Simulation summary

- tetragonal copper zinc iron oxide (Cu3ZnFe8O16) (P-4m2): r2SCAN+U largest atomic magnetic moment 4.00 Bohr magnetons, saturation magnetization 1.44 T, energy advantage of parallel spin alignment over the best alternative arrangement -46 meV per magnetic atom
- tetragonal W-Mn compound W2Mn (P4/nmm): DFT-r2SCAN largest atomic magnetic moment 3.06 Bohr magnetons, saturation magnetization 0.00 T, absolute DOS spin polarization at E_F 0.00 %, energy advantage of parallel spin alignment over the best alternative arrangement -34 meV per magnetic atom
- rhombohedral titanium iron carbide (Ti6FeC7) (R-3): DFT-r2SCAN largest atomic magnetic moment 2.15 Bohr magnetons, saturation magnetization 0.00 T, absolute DOS spin polarization at E_F 0.00 %, energy advantage of parallel spin alignment over the best alternative arrangement -43 meV per magnetic atom
- orthorhombic CuAuSeO4 (Imma): r2SCAN+rVV10 largest atomic magnetic moment 0.53 Bohr magnetons, saturation magnetization 0.00 T, absolute DOS spin polarization at E_F 0.00 %, energy advantage of parallel spin alignment over the best alternative arrangement -56 meV per magnetic atom
- Ti3Si (P42/n): DFT-r2SCAN largest atomic magnetic moment 0.60 Bohr magnetons, saturation magnetization 0.00 T, absolute DOS spin polarization at E_F 0.00 %, energy advantage of parallel spin alignment over the best alternative arrangement -18.8 meV per magnetic atom
- tetragonal Cr-Ni-Ga compound CrNi2Ga2 (P4/nmm): DFT-r2SCAN largest atomic magnetic moment 2.81 Bohr magnetons, saturation magnetization 0.01 T, absolute DOS spin polarization at E_F 1 %
- triclinic lithium nickel iron oxide (Li2NiFe2O5) (P-1): r2SCAN+U largest atomic magnetic moment 3.97 Bohr magnetons, saturation magnetization 1.28 T, energy advantage of parallel spin alignment over the best alternative arrangement -44 meV per magnetic atom
- Hf2NbO6 (P21/c): DFT-r2SCAN (remark: the magnetic order is undecided) largest atomic magnetic moment 0.50 Bohr magnetons, saturation magnetization 0.11 T, absolute DOS spin polarization at E_F 100 %, energy advantage of parallel spin alignment over the best alternative arrangement 0.0 meV per magnetic atom